Calculated properties

| compound | space group | method | minimum optical phonon frequency at q = 0 [cm-1] |
|---|---|---|---|
| GdVO4 | I41/a | DFT (r2SCAN) | 114 |